We ran GGA-PBEsol on a 2D slab of Bi4Sb4Se7STe4 (remark: doubtful: the cell and its end members may not have kept one structure) and found that its energy of mixing from BiSbSe2Te and BiSbS2Te as such sheets is 0.739 meV/atom.